DFT results

formula & space group & theory & volume [Å³/atom] \\
\hline
InGa3As4 & Pm & CHGNet 0.3.0+D3(BJ) (machine-learned potential) & 24.0 \\